Computed values

[GFN1-xTB (tight binding)] Zr2CuS4 (I41/amd), Cd substituting for Cu, 1 in 4: DOS within ~0.4 eV of E_F = 1.789 states/eV per atom